Task: estimate the DLPNO-CCSD(T)/CBS//B3LYP-D4 plus ωB97M-V/SMD solvation result for the aqueous cleavage of the Si-H bond of Si(OSiH3)(SiH3)2-H (a cluster model of silicon's native oxide) by acid hydrolysis with H3O⁺ (3 extra explicit H2O, [etchant] = 1 M, direct route, no adduct) (remark: this method missed its lab check; probably too high, as the hydronium must stay beside the bond).
Answer: Gibbs energy of the reactant complex relative to the separated reactants (25 °C) 44.7 kJ/mol and Gibbs energy of the product complex relative to the separated reactants (25 °C) -19.7 kJ/mol

Q: What does r2SCAN-D4/SMD//B3LYP-D4 give for the aqueous cleavage of the Si-O bond of SiH(CH3)2-OSiH3 (a cluster model of a silylated oxide or low-k film) by HF (3 added explicit waters, c(etchant) = 1 mol/L, along the associative path) (remark: this method missed its lab check)?
A: The Gibbs energy barrier at 25 °C (largest rise from the reactants or any minimum reached first) is 77.1 kJ/mol and the log10 of the Eyring rate per bond in s⁻¹ (25 °C, 1 mol/L of etchant) is -0.7.

Q: What does r²SCAN give for interstitial Mg in amorphous TaB2 (relaxation started from the biggest holes in the network, averaged over sites) (remark: this method missed its lab check; a learned potential made the glass; other atoms move most in some hops; some hops don't start from their lowest state; single hops understate the barrier to diffusion)?
A: The barrier of the easiest single hop is 1.92 eV and the solution energy at the easiest hop's saddle (against bulk Mg) is 3.24 eV.

Task: estimate the finite-field PBEsol result for those unreacted N-H bonds that were held in place (19 per cell) around the step N-H* + SiMe3(NMe2) → N-SiMe2(NMe2)* + CH4 on NH2/NH-terminated β-Si3N4(0001) (6.0 NH2 nm⁻², 6.0 NH nm⁻²) (simulation cell of 1.5 nm²) (remark: not checked against measurements; the product may have lower forms; each bond is taken as a local mode).
Answer: summed infrared intensity of their stretches (after the step, field normal to the surface) 193 km/mol

Q: What does DD-PBE0 on HSE06 geometries give for Li on Ga's site next to Zr on Ga's site in β-Ga2O3 [C2/m] (charge +1, spin 1, on the Ga site with 4 O at a mean 1.84 Å and the Ga site with 6 O at a mean 2.00 Å, about C1 symmetry, nucleus: Ga with 6 O at 1.93 to 2.06 Å, 2.01 Å from the atom with the most spin) (remark: the isotropic part lacks core polarization)?
A: The isotropic ⁶⁹Ga hyperfine coupling a is -32.8 MHz and the axial ⁶⁹Ga hyperfine coupling b (A∥ = a + 2b) is -0.46 MHz.

Q: What does rev-vdW-DF2 give for SiCl/Si-terminated Mo3Si(110) with an C precoverage of 8.9 nm⁻² (A = 1.35 nm²) (remark: this method missed its lab check on clean surfaces; the surface itself rearranges; the layer rearranges into a higher form than its reference, and a lower one may exist; may include a further rebuilding of the surface; the clean surface was searched harder than the layer)?
A: The change in adsorption energy from the clean surface (positive if weaker) is 0.57 eV.

Q: What does r²SCAN give for a suspended (001)-oriented film, 2.12 nm in thickness, of Os2Al3 [I4/mmm, No. 139] (15-atomic-layer slab, Al-terminated on both sides, unrelaxed spacing of 1.26 Å to the subsurface Os layer) (remark: not checked against measurements)?
A: The excess energy over the bulk crystal (0 K) is 0.126 eV/atom and the excess energy per nominal surface area (0 K) is 1.57 J/m².

Q: What does PBEsol molecular dynamics give for one impact of a neutral 25 eV Ar atom on non-crystalline SiO2 with Si-CH3 groups at 4.1 per nm² (normal incidence, aimed 0.1 Å from the middle of the widest gap between the top atoms, path passing 1.83 Å from O 1.7 Å below the top and 1.53 Å from O 2.5 Å below the top, slab at 0 K) (remark: not checked against measurements; one trajectory, not a mean; a learned potential made the glass)?
A: The kinetic energy of the reflected Ar is 1.23 eV and the share of its energy that the reflected Ar keeps is 4.9 %.

Task: estimate the r2SCAN+rVV10 result for the reaction As-As + HCl → As-Cl + H-As of one molecule with one As-As bond in As2Se3 (amorphous) (at one 2.55 Å bond picked for a low transition state, with the attacked As bonded to 2 Se and 1 As, and the leaving As to 1 Se and 2 As at angles of 85° and 101° to the bond, before the molecule comes) (remark: a learned potential made the glass).
Answer: Bader charge of the attacked As 0.32 e and Bader charge of the leaving As 0.22 e

Q: What does harmonic transition-state theory on optB88-vdW//rev-vdW-DF2 give for the reaction Cu(hfac)2* + H* → Cu(hfac)* + Hhfac* on Cu(111) (Hhfac: hexafluoroacetylacetone (enol), hfac: hexafluoroacetylacetonate) (remark: the same calculation in rev-vdW-DF2 missed its lab check on barriers; a lower path, on which other bonds change too, may exist; a lower minimum lies just before the saddle; only an estimate, as no saddle converged)?
A: The log10 of the forward rate constant in s⁻¹ (200 °C, per site at unit coverages) is 2.0, the log10 of the forward rate constant in s⁻¹ (300 °C, per site at unit coverages) is 4.0 and the log10 of the forward rate constant in s⁻¹ (400 °C, per site at unit coverages) is 5.4.

Q: What does BEEF-vdW on rev-vdW-DF2 geometries give for an ordered monolayer of the carboxylic acid C7H6O2 (R-COOH → RCOO* + ½ H2, R = phenyl) on clean TiC(100) surface (remark: not checked against measurements; a small difference, which magnifies errors)?
A: The reaction energy per added molecule (on going from 3.06 to 3.57 per nm², negative if favourable) is -1.9 eV and the reaction energy per added molecule (on going from 3.57 to 4.29 per nm², negative if favourable) is -1.1 eV.

Q: What does r2SCAN+rVV10 give for perovskite-phase BaTiO3 with Pb occupying 2 of the Ba sites in 8 formula units (single SQS, zero stress, space group Cm, pseudocubic a ≤ b ≤ c) (remark: not checked against measurements; includes local shifts around the defects)?
A: The mean polar displacement of Ti along a is 0.063 Å, the mean polar displacement of Ti along b is 0.063 Å and the mean polar displacement of Ti along c is 0.179 Å.

Task: estimate the transition-state theory on r2SCAN+rVV10 with PBEsol's prefactor result for a single adatom of Au at a step of type A (square microfacet) on Rh(111) (remark: this method missed its lab check on barriers; the slab's magnetism may be an artefact).
Answer: rate per path of descending the step by a hop (25 °C) 1e+07 s⁻¹, rate per path of descending the step by a hop (100 °C) 1.1e+08 s⁻¹, rate per path of descending the step by a hop (250 °C) 1.5e+09 s⁻¹ and rate per path of descending the step by a hop (400 °C) 6.7e+09 s⁻¹

Task: estimate the GGA-PBEsol result for the band of the symmetric Si-C stretch of CH3 bonded to Si (one mode per cell) at the reacting site after the step SiMe3(NMe2) → SiMe3* + NMe2* on bare hexagonal La2O3(0001) (1.2 nm² cell) (remark: such values missed their lab check in r2SCAN+rVV10; the product may have lower forms).
Answer: harmonic wavenumber 601 cm-1

Q: What does GGA-PBEsol give for wurtzite AlN with Fe on 8.33% of the cation sites (stress-free, one quasi-random Al44Fe4N48 cell, single domain) (remark: not checked against measurements; the gap is narrow, which makes responses unsure)?
A: The elastic constant C11 is 362 GPa, the elastic constant C12 is 137 GPa, the elastic constant C13 is 113 GPa, the elastic constant C33 is 341 GPa and the elastic constant C44 is 104 GPa.

Q: What does HSE give for interstitial H in the near-interface region of the HfO2/In-terminated InP(001) system (0.5 Å into the amorphous HfO2 from interface 2, the lower cation-terminated (001) face of InP against HfO2, bonded to 1 H at charge +1, bonded to 1 Hf + 1 In at charge -1) (remark: one site in one model; the defect moves or rebonds away from this site)?
A: The net spin moment (charge state +1) is 0.00 μB, the length of the H atom's shortest bond, to H (charge state +1) is 0.748 Å and the intrinsic atomic orbital (IAO) charge of the H atom (charge state +1) is 0.00 e.

Task: estimate the r2SCAN+rVV10//rev-vdW-DF2 result for Ru(acac)3 adsorbed on H-precovered Ru(10-15) (8.9 H/nm²) (1.69 nm² cell, acac: acetylacetonate) (remark: the same calculation in rev-vdW-DF2 missed its lab check on clean surfaces).
Answer: adsorption energy (negative if bound) -4.39 eV and change in adsorption energy from the clean surface (positive if weaker) 2.03 eV

Q: What does rev-vdW-DF2 give for solid Sn(C7H11N2)2 (C7H11N2 has SMILES CN(C)Cc1ccc[n-]1) (molecular solid crystallizing in P21/c, primitive cell containing 4 formula units) (remark: this method missed its lab check on differences between like compounds)?
A: The change in zero-point energy on sublimation is -2.5 kJ/mol.

Q: What does r2SCAN on HSE06 geometries give for an Au substitutional paired with Cr at an interstitial site in Si (charge 0, spin 3/2, about C3v symmetry, nucleus: Cr with 9 Si at 2.51 to 2.75 Å and 1 Au at 2.61 Å, part of the defect and with the most spin) (remark: not checked against measurements; may be spin-contaminated; sensitive to the k-mesh)?
A: The quadrupole coupling eQVzz/h of ⁵³Cr is 7.41 MHz.

Task: estimate the LAK on r2SCAN geometries result for Ge-doped AlAs (F-43m, 3.4×10²⁰ cm⁻³, 1.56% of As sites substituted) (periodically doped with neutral impurities, r2SCAN cell parameters from before doping, excluding SOC) (remark: not checked against measurements; its carriers are neither clearly free nor bound; the valence band edge is ill-defined).
Answer: mean energy of the minority-spin Ge p level in the valence band (above the valence band edge) -0.140 eV, bottom of the minority-spin Ge p level in the valence band (above the valence band edge) -0.22 eV, top of the minority-spin Ge p level in the valence band (above the valence band edge) -0.060 eV, filling of the minority-spin Ge p level in the valence band 100 % and share on Ge of the minority-spin Ge p level in the valence band 28 %

Q: What does PBEsol on HSE06 geometries give for B at the Si position paired with a Si-on-Hf antisite in hafnon (HfSiO4) (charge -2, spin 1/2, about Cs symmetry, nucleus: O with 1 B at 1.54 Å, 1 Si at 1.75 Å and 1 Hf at 2.20 Å, 1.75 Å from the atom with the most spin, mean of 2 alike)?
A: The isotropic ¹⁷O hyperfine coupling a is -13.7 MHz, the axial ¹⁷O hyperfine coupling b (A∥ = a + 2b) is -5.53 MHz, the quadrupole coupling eQVzz/h of ¹⁷O is 4.44 MHz and the net spin on the atom (in its Voronoi cell) is 0.031 electrons.

Q: What does r2SCAN+rVV10 give for the reaction O-Sn(iPr)(NMe2)2* + H2O → O-Sn(iPr)(NMe2)(OH)* + HNMe2 (co-reactant's ligand exchange; following O-H* + Sn(iPr)(NMe2)3 → O-Sn(iPr)(NMe2)2* + HNMe2; the grafted Sn is bonded to one O and one OH of the surface) on hydroxylated ZnO (wurtzite) (0001), 5.6 bridging OH/nm^2 (surface supercell of 1.08 nm²) (remark: the polar slab has an unscreened field)?
A: The length of the new Sn-O bond in the product is 2.08 Å and the length of the new H-O bond in the product is 0.97 Å.

Q: What does rev-vdW-DF2 give for solid Zn2(S2CNEt2)2(Et)2 (molecular solid crystallizing in P21/c, primitive cell containing 2 formula units) (remark: this method missed its lab check on differences between like compounds; melting and decomposition are ignored; this method overstates metal-organics' vapor pressures, on average over tenfold; this functional's sublimation energies depend on the pseudopotentials)?
A: The log10 of the vapor pressure in Pa (100 °C) is 0.5.

Q: What does r²SCAN give for an O atom (bonded to 4 In; 3.92 Å from the defect) at interstitial H (charge -1; as a hydroxyl; nearest metals In at 2.5 Å, In at 2.6 Å, In at 2.6 Å, In at 2.7 Å and In at 3.0 Å) in a-In2O3 (remark: such values missed their lab check; a learned potential made the glass; it may ionize in a larger cell; metals trap two of the electrons, and in HSE06 such forms are almost never as stable as charge +1; includes a lasting rearrangement of the glass)?
A: The quadrupole coupling C_Q of ¹⁷O is 1.71 MHz and the field-gradient asymmetry η is 0.67.

Task: estimate the DD-r2SCAN result for Li at the Ga position paired with Be at an interstitial site in GaN (total spin moment of 1 μB in the +1 charge state and 0 μB in the 0 charge state) (remark: it has rearranged away from the named sites; the same atoms are lower as another defect; such values missed their lab check).
Answer: effective phonon energy (charge +1, along the +1/0 configuration coordinate) 34 meV, relaxation energy (charge 0, from the geometry of charge +1) 0.74 eV, Huang Rhys factor (charge 0, from the geometry of charge +1) 18, effective phonon energy (charge 0, along the +1/0 configuration coordinate) 37 meV and emission width at 0 K (electron capture at charge +1) 0.44 eV

Task: estimate the RPBE//rev-vdW-DF2 result for H2 adsorbate on the Si-terminated (011) surface of PtSi (axis setting b < a < c) precovered with 12.7 Pt atoms per nm² (A = 1.58 nm²) (remark: the same calculation in rev-vdW-DF2 missed its lab check on clean surfaces; the surface itself rearranges; the layer rearranges into a lower form than its reference; it may split as it lands; the layer is metastable).
Answer: adsorption energy (negative if bound) 0.09 eV

Task: estimate the HSE06 on r2SCAN+rVV10 geometries result for layered hexagonal (held flat) Zn0.67Mg0.33O with Sc on 12.5% of the cation sites and compensating vacancies on 6.25% of the cation sites (stress-free, one quasi-random Zn23Mg16Sc6O48 cell) (remark: not checked against measurements).
Answer: highest filled level relative to the wurtzite phase's (aligned at the anions) 0.14 eV and lowest empty level relative to the wurtzite phase's (aligned at the anions) 0.09 eV

Q: What does rev-vdW-DF2 on r2SCAN+rVV10 geometries give for the reaction Si-N + HCl → Si-Cl + H-N of one molecule with one Si-N bond in Hf2Si2O5N2 (amorphous) (N bound to 3 Si is displaced from Si with 2 O and 2 N ligands, at a single representative 1.72 Å bond forming Si–N–Si angles of 109° and 128°) (remark: not checked against measurements; a learned potential made the glass; other bonds change too; the search is unsure in glasses with a metal)?
A: The energy of the molecule beside the bond before it reacts (relative to the free gas and the empty glass) is 1.93 eV.

Q: What does LAK on r2SCAN geometries give for an In atom (bonded to 5 O; 3.67 Å from the defect) at an O vacancy (charge +2; the missing O was bonded to 3 In; nearest metals In at 2.5 Å, In at 2.6 Å, In at 2.6 Å, In at 3.4 Å and In at 3.4 Å) in indium zinc oxide (amorphous, 5 In per 1 Zn) (remark: such values missed their lab check, which had only other elements; a learned potential made the glass)?
A: The quadrupole coupling C_Q of ¹¹⁵In is 165 MHz.

Task: estimate the r²SCAN result for H diffusion along the coincidence interface of Mo(001) with TiN(001) (matched at 8:9 surface cells, rotated by 45°, TiN strained by -0.7% and -0.7%) (remark: this method missed its lab check; an idealized interface).
Answer: energy of the substitutional H above the most stable state of H there 0.27 eV and energy of the interstitial H above the most stable state of H there 0.00 eV

Task: estimate the PBEsol + Landauer transport result for F_i in bcc Mo at the asymmetric Σ75 GB (3 -4 0)/(2 -11 10), 52.2° (MLFF-screened site, rank 92 out of 129 counting from the most stable, areal solute concentration 0.67 atoms/nm²) (remark: the same calculation in r2SCAN missed its lab check on pure metals' clean boundaries).
Answer: specific resistance added to the clean boundary's 0.067 fΩ m², specific resistance 0.973 fΩ m², mean electron reflection probability (incident from the (3 -4 0) grain) 54.5 %, mean electron reflection probability (incident from the (2 -11 10) grain) 53.8 % and Landauer conductance per area 0.5570 ×10¹⁵ S/m²

Task: estimate the ωB97M-V//ωB97X-D3(BJ) result for the initial complex formed between MoClF3 and HF in the gas phase before protolytic cleavage to MoF4 and HCl (spin multiplicity 3) (remark: not checked against measurements).
Answer: enthalpy at 298 K relative to the separated reactants -36.2 kJ/mol